Q: What does HSE06 give for a Ga substitutional on Cd (GaCd) in CdMgS3Zn [Cm, no. 8] (doped with 16.7% gallium)?
A: The calculated largest gap near EF is 2.406 eV and the calculated E_gap (HOMO-LUMO) is 0.000 eV.